W (space group Im-3m, cubic), randomly distributed substitutional Re on W sites, c = 6.0/100 per lattice site | DFT (PBEsol) | typical dNN(Re–Re): 3.21 Å | typical nearest-neighbor distance from Re to W: 2.71 Å | typical dNN(W–W): 2.71 Å